First-principles data

| Compound | Symmetry | Method | Theoretical band gap [eV] | measured |
|---|---|---|---|---|
| ZnSiN2 (zinc silicon nitride) | Pca2_1, orthorhombic | r2SCAN | 3.75 | - |
| RbBa2Sr2Ca2H5S4 | I4/mmm, tetragonal | HSE06 | 3.38 | - |
| ilmenite-type sodium metabismuthate | - | r2SCANh | 2.57 | band gap 2.6 eV |
| Mg3Hg(SO4)4 | P-4m2, tetragonal | HSE06 | 5.72 | - |
| beta-SO3 | P21/c | DD-r2SCANH | 10.55 | - |
| Sr5LaAlHf3Ge2O18 | P2_1/m, monoclinic | HSE06 | 5.98 | - |
| Hg2Zn | P6_3/mmc, hexagonal | r2SCAN+rVV10 | 0.00 | - |
| Pt2GaGeSe8 | P2/m | r2SCAN+D4 | 0.00 | - |
| Y2Hf3N6 | C2/m, monoclinic | r2SCAN | 0.91 | - |
| RbReO4 (rubidium perrhenate) | Pbcn, orthorhombic | HSE06 | 5.82 | - |
| LaSbS3 | P2_1/c, monoclinic | r2SCAN+rVV10 | 1.81 | - |
| Rb2MgBr4 | I4/mmm, tetragonal | DD-r2SCANH with spin-orbit coupling | 6.83 | - |
| HgCd3Ge2S8 | P-4, tetragonal | HSE06+D3 | 2.87 | - |
| Cr2V4N7 | P-6m2, hexagonal | r2SCAN | 0.00 | - |
| ZnUO4 (zinc monouranate) | P2_1/c, monoclinic | DD-r2SCANH with spin-orbit coupling | 3.69 | - |
| MgAl2O4 (magnesium aluminium oxide) | Pnma, orthorhombic | HSE06 | 6.60 | - |